Simulation summary

Formula & Case & Functional & Remark & Result \\
\hline
gaseous Ir(CO)(SMe2) & name: carbonyl(dimethyl sulfide)iridium & ωB97M-V//ωB97X-D3(BJ) & not checked against measurements; a ground state's spin is unsure & IE_ad 7.45 eV \\
gas-phase DEA pathway from BH2(CF3) to the fragment anion CF3⁻ and its neutral counterpart BH2 & - & CCSD(T)//ωB97X-D3(BJ) & not checked against measurements & Eth (thermochemical, 0 K) 2.65 eV \\
Si3H8 adsorbed on Si-terminated CoSi2(111) & - & rev-vdW-DF2 & an adsorbed state has a lower form, perhaps behind a barrier & vibrational zero-point energy change accompanying adsorption 0.02 eV; adsorbate net charge from Bader charge analysis -0.06 e; ΔΦ upon adsorption (1 adsorbate per 1.12 nm²) -0.04 eV; top harmonic vibrational frequency of the adsorbed species 2147 cm⁻¹ \\
α-cristobalite SiO2(101) surface with 4.9 single silanol groups per nm² & band of the bend of OH bonded to Hf (mixed with the Hf-O stretch of OH bonded to Hf; bend of OH bonded to Hf and Si; one mode per cell) at the reacting site after the step Hf-O-H* + SiCl4 → Hf-O-SiCl3* + HCl (earlier: HfCl4 binds at O-H and loses Cl as HCl, then H2O replaces the grafted group's Cl with OH, releasing HCl (three times)), 1.6 nm² cell & r2SCAN+rVV10 & the product may have lower forms; less sure, as it couples to atoms that were held & contrib. of named motion to band 35 % \\